## NbMnAs (P-62m)
SevenNet-0 (machine-learned potential) results
remark: not the ground state
bulk modulus: 190 GPa

## Co-Pt-Ni compound Co6PtNi2 (P-3m1)
r2SCAN results
net magnetic moment: 1.40 μB per atom

## LiLa2FeO6 (lithium lanthanum iron oxide) (R-3), (11-20) in-plane biaxial strain of -3%
PBEsol results
remark: not the ground state; doubtful
mean electron effective mass: 1.03 electron masses

## Li-Nb-Ir-Al compound LiNbIrAl (F-43m)
LDA results
remark: without LO-TO splitting
highest zone-center phonon frequency: 463 cm⁻¹

## AuAlTiSe4 (gold aluminum titanium selenide) (I-4)
LDA results
volume: 23.5 Å³ per atom

## Cd2Zn4S5Se (P3m1)
Stillinger-Weber (force field) results
shear modulus (Hill average): 34.01 GPa
Young's modulus (Hill average): 89.49 GPa
elastic constant C11: 132.7 GPa
elastic constant C12: 57.69 GPa
elastic constant C13: 53.98 GPa
elastic constant C33: 131.7 GPa

## Mo-Re compound Mo3Re5 (P4/mmm)
PET-OMat-S (machine-learned potential) results
formation energy: 0.16 eV per atom

## Y-Co-Mg compound YCo2Mg3 (P6/mmm)
PBEsol+DMFT results
largest lasting moment of a d shell in the paramagnet: 0.652 μB
largest instantaneous moment of a d shell: 1.427 μB
mass enhancement of the quasiparticles: 2.390

## Ba-Ni-Pb compound BaNiPb3 (I4mm)
PET-OMat-S (machine-learned potential) results
elastic constant C44: 16.91 GPa
Poisson's ratio (Hill average): 0.316
longitudinal speed of sound in a polycrystal: 2.726 km/s
transverse speed of sound in a polycrystal: 1.414 km/s
elastic Debye temperature: 153.4 K

## UNiC2 (P4/nmm)
rVV10 results
net magnetic moment: 0.27 μB per atom

## Ti-Pt-Al compound Ti2PtAl3 (R-3m)
HSEsol+SOC results
theoretical band gap: 0.00 eV

## C18H16Cl2N4O2Se2 (P-1)
PBE0 results
theoretical smallest direct gap: 3.866 eV

## Pb2Cd2STe3 (C2/m)
LDA results
theoretical band gap: 0.00 eV

## Cs2Li2RhO4 (Immm), +2% biaxial strain in the (001) plane
r2SCAN results
volume: 16.7 Å³ per atom

## Ca2ZnSeO6 (R-3)
PBEsol results
shear modulus (Hill average): 44.01 GPa
Young's modulus (Hill average): 120.0 GPa
Poisson's ratio (Hill average): 0.363
longitudinal speed of sound in a polycrystal: 6.492 km/s
transverse speed of sound in a polycrystal: 3.008 km/s

## Rb2Ag2HfSe4 (C222)
rMS-RPBEl results
volume: 32.3 Å³ per atom